{"compound": "tetragonal TiGaAl2", "space_group": "I4/mmm, no. 139", "system": "same cell size and shape as ZrGaAl2", "method": "PBEsol", "electron-phonon resistivity at 300 K [μΩ-cm]": 13.8}
{"compound": "hexagonal HfLi2", "space_group": "P6/mmm, no. 191", "method": "r2SCAN", "electron-phonon resistivity at 300 K [μΩ-cm]": 33.2}
{"compound": "tetragonal PdAuCu", "space_group": "I4mm, no. 107", "system": "same cell size and shape as PdAuAg", "method": "r2SCAN", "electron-phonon resistivity at 300 K [μΩ-cm]": 5.1}
{"compound": "orthorhombic SrZn2", "space_group": "Cmmm, no. 65", "method": "r2SCAN", "remark": "doubtful: the cell's symmetry or starting geometry may have kept it from a lower structure", "electron-phonon resistivity at 300 K [μΩ-cm]": 18.0}
{"compound": "Sc2Ag3", "space_group": "I4/mmm", "method": "PBEsol", "electron-phonon resistivity at 300 K [μΩ-cm]": 22.8}
{"compound": "hexagonal TaPdGe", "space_group": "P-6m2, no. 187", "method": "r2SCAN", "electron-phonon resistivity at 300 K [μΩ-cm]": 62.3}
{"compound": "orthorhombic VW", "space_group": "Cmmm, no. 65", "method": "PBEsol", "electron-phonon resistivity at 300 K [μΩ-cm]": 7.4}
{"compound": "tetragonal Pd5CdAs", "space_group": "P4/mmm, no. 123", "method": "r2SCAN", "electron-phonon resistivity at 300 K [μΩ-cm]": 8.6}
{"compound": "hexagonal Zr3Ti3Sn2Si", "space_group": "P-62m, no. 189", "method": "r2SCAN", "remark": "doubtful", "electron-phonon resistivity at 300 K [μΩ-cm]": 65.9}
{"compound": "tetragonal TiWZn4", "space_group": "P4/mmm, no. 123", "method": "PBEsol", "remark": "doubtful", "electron-phonon resistivity at 300 K [μΩ-cm]": 17.4}
{"compound": "TaW2ReP4", "space_group": "P-6m2", "method": "r2SCAN", "electron-phonon resistivity at 300 K [μΩ-cm]": 33.4}
{"compound": "tetragonal Ta2CuAl5", "space_group": "P4/mmm, no. 123", "system": "same cell size and shape as Mo2CuAl5", "method": "PBEsol", "electron-phonon resistivity at 300 K [μΩ-cm]": 58.0}
{"compound": "orthorhombic NbW2Si6", "space_group": "C222, no. 21", "method": "r2SCAN", "electron-phonon resistivity at 300 K [μΩ-cm]": 35.8}
{"compound": "body-centered cubic Ta", "system": "uniaxially strained by +2% along [001], zero transverse strain", "method": "r2SCAN", "electron-phonon resistivity at 300 K [μΩ-cm]": 15.6, "experiment": "unstrained Ta (Im-3m): resistivity 12.4 μΩ cm (bulk)"}
{"compound": "Ti2CSn", "space_group": "R-3m", "method": "r2SCAN", "electron-phonon resistivity at 300 K [μΩ-cm]": 20.4}
{"compound": "YScZnIn", "space_group": "F-43m", "method": "PBEsol", "remark": "doubtful", "electron-phonon resistivity at 300 K [μΩ-cm]": 37.8}
{"compound": "tetragonal BeAu2", "space_group": "I4/mmm, no. 139", "method": "r2SCAN", "electron-phonon resistivity at 300 K [μΩ-cm]": 8.4}
{"compound": "tetragonal W2RuPt", "space_group": "P4/mmm, no. 123", "method": "r2SCAN", "electron-phonon resistivity at 300 K [μΩ-cm]": 11.9}
{"compound": "tetragonal Y2CoZnC", "space_group": "P4/mmm, no. 123", "method": "PBEsol", "electron-phonon resistivity at 300 K [μΩ-cm]": 29.2}
{"compound": "LaGa3Al2", "space_group": "P-3m1", "method": "r2SCAN", "electron-phonon resistivity at 300 K [μΩ-cm]": 17.5}
{"compound": "hexagonal Y3NiLi2Al3", "space_group": "P-62m, no. 189", "system": "same cell size and shape as Y3NiZn2Al3", "method": "r2SCAN", "remark": "doubtful: a missing or small moment may come from starting with too little spin, or none", "electron-phonon resistivity at 300 K [μΩ-cm]": 73.0}
{"compound": "hexagonal SrNi2Ga3", "space_group": "P6/mmm, no. 191", "method": "r2SCAN", "electron-phonon resistivity at 300 K [μΩ-cm]": 33.5}
{"compound": "tetragonal Hf3Zn2In", "space_group": "P4/mmm, no. 123", "method": "r2SCAN", "electron-phonon resistivity at 300 K [μΩ-cm]": 36.3}
{"compound": "tetragonal VMo3", "space_group": "P4/mmm, no. 123", "method": "PBEsol", "electron-phonon resistivity at 300 K [μΩ-cm]": 4.6}